{"formula": "Cu substituting for Si at the coincidence interface of B20 CoSi(001) with Ta-terminated WC-type TaN(0001)", "case": "one solute atom per 1.54 nm², matched at 8:21 surface cells, rotated by 0°, TaN strained by -0.5% and -1.5%", "xc": "DFT-PBEsol", "remark": "the same calculation in r2SCAN missed its lab check; an idealized interface, with no sites tried inside the TaN; the interface was relaxed in a higher electronic state; the conductor would break within itself first", "Rice-Wang change in the work of separation per solute atom (negative if embrittling) (solute on the TaN fracture surface) [eV]": 1.71}
{"formula": "AlCl3* dissociation into AlCl2* and Cl* on Al-terminated Al3Ti(110) with 6.4 preadsorbed I atoms per nm²", "case": "surface cell area 1.4 nm²", "xc": "harmonic transition-state theory on RPBE//rev-vdW-DF2", "remark": "an adsorbed state may be short-lived; the layer has a lower arrangement that the search missed; the saddle has no imaginary mode on a rigid slab; getting through the layer probably has a higher barrier; the saddle is mainly another motion than the bond's breaking; may be too fast, as any rise to the separated fragments isn't counted", "log10 of the forward rate constant in s⁻¹ (200 °C)": -15.6, "log10 of the forward rate constant in s⁻¹ (300 °C)": -10.8, "log10 of the forward rate constant in s⁻¹ (400 °C)": -7.5}
{"formula": "amorphous In-Ga-Zn oxide (In:Ga:Zn = 4:1:1)", "case": "O atom (of a hydroxyl; neighbours Ga at 2.12 Å (which has 5 O), In at 2.19 Å (6 O), In at 2.29 Å (6 O); H at 0.986 Å; 0.99 Å from the defect) at interstitial H (charge +1; as a hydroxyl; nearest metals Ga at 2.7 Å, Ga at 2.7 Å, In at 2.8 Å, In at 2.8 Å and In at 3.0 Å), 1 eV broadening, energy scale calibrated to ZnO's measured peak", "xc": "r²SCAN with a full core hole", "remark": "not checked against measurements; a learned potential made the glass", "peak cross-section of the O K-edge absorption (1st of 2 peaks) [Mb]": 0.79, "peak cross-section of the O K-edge absorption (2nd of 2 peaks) [Mb]": 1.26}
{"formula": "Hf0.5Zr0.5O2-on-SiO2 dielectric stack on the (001) surface of silicon", "case": "Si atom (bonded to 1 O at 1.59 Å and 2 Si at 2.28 to 2.30 Å; 0.0 Å from the defect's centre; 1.0 Å into the Si from the Si/SiO2 interface at the channel's lower face) at a Si dangling bond (backed by two Si and one O) (charge +1; 1.0 Å into the Si from the Si/SiO2 interface at the channel's lower face) in a stack", "xc": "DFT-HSE06", "remark": "one small model of the interface", "intrinsic-atomic-orbital (IAO) charge of Si (ground state) [e]": 0.85}
{"formula": "Mg at the Σ13 (510)[001] symmetric tilt grain boundary in fcc Al", "case": "solute swapped for an Al atom 2.0 Å from the plane of the boundary, one per 1.22 nm² of boundary area", "xc": "DFT-r2SCAN", "remark": "this method missed its lab check", "segregation energy from a substitutional site in bulk Al (negative if bound) [eV]": -0.12}
{"formula": "amorphous indium zinc oxide with an atomic In:Zn ratio of 5:1", "case": "In atom (bonded to 5 O; 3.80 Å from the defect) at interstitial H (charge +1; as a hydroxyl; nearest metals In at 2.4 Å, In at 2.6 Å, Zn at 2.8 Å, In at 2.8 Å and In at 2.8 Å)", "xc": "DFT-r2SCAN", "remark": "not checked against measurements; a learned potential made the glass; without the cell's charged background, about 0.2 eV higher per unit of positive charge; with the core hole its sign may differ", "initial-state In 1s binding-energy shift (relative to its element's mean in the defect-free film) [eV]": -0.31, "initial-state In 1s binding-energy shift (relative to the same atom without the defect) [eV]": 0.07}
{"formula": "LaF3(0001)", "case": "ligand transfer F* + GeCl4 → Cl* + GeFCl3, which hands Cl to a top La atom (originally bonded to 9 F), 1.33 nm² cell", "xc": "r²SCAN+rVV10", "remark": "this method missed its lab check on barriers; other bonds change too; the saddle may be that of another motion", "activation barrier (from the adsorbed state) [eV]": 0.66, "transition-state energy (relative to the separated reactants) [eV]": -0.04, "reverse barrier (from an intermediate) [eV]": 1.00, "overall barrier (largest rise from any state to a later one, desorption included) [eV]": 0.96}
{"formula": "aqueous [WF5(H2O)]⁰/⁻ redox couple", "xc": "PBE0-D3(BJ)/SMD//B3LYP-D4 with no outer waters and a literature proton hydration energy", "remark": "the same calculation in ωB97M-V/SMD missed its lab check; the method's mean absolute error on like measurements is 0.38 V", "standard reduction potential vs SHE [V]": -0.19}
{"formula": "exchange reaction SiBr(CH3)3(g) + Al(CH3)3(g) → Si(CH3)4(g) + Al(CH3)2Br(g)", "xc": "PW6B95-D3(BJ)//ωB97X-D3(BJ)", "remark": "not checked against measurements", "activation enthalpy at 298 K (from separated reactants, singlet path) [kJ/mol]": 79.4}
{"formula": "reaction Al(Me-amd)(CH3)2* → Al(Me-amd)(CH3)* + CH3* on Al/Cu-terminated η2-CuAl(001) (axes b < c < a)", "case": "Me-amd: N,N'-dimethylacetamidinate", "xc": "optB88-vdW//rev-vdW-DF2", "remark": "the same calculation in rev-vdW-DF2 missed its lab check", "activation barrier from the adsorbed reactant [eV]": 0.51, "energy of the transition state relative to the gas-phase reactant [eV]": -1.61}
{"formula": "monoclinic HfO2", "sg": "P21/c, no. 14", "case": "Si-Si pair (Si_Hf–Si_Hf), M_tot = 1 μ_B at q = +1, M_tot = 0 μ_B at q = 0", "xc": "DD-r²SCAN", "mass-weighted displacement ΔQ between the charge states (+1/0) [amu^½ Å]": 3.64, "largest displacement of an atom between the charge states (+1/0) [Å]": 0.25}
{"formula": "reaction [Cd(HSO4)(H2O)5]⁺(aq) ⇌ [Cd(SO4)(H2O)5](aq) + H⁺(aq)", "case": "ligand, in any protonation state: sulfate", "xc": "DLPNO-CCSD(T)/CBS//B3LYP-D4 plus ωB97M-V/SMD solvation with no outer waters and a literature proton hydration energy", "remark": "the same calculation in ωB97M-V/SMD missed its lab check; the method's mean absolute error on like measurements is 4.4 log units", "pKa at 25 °C": -0.8}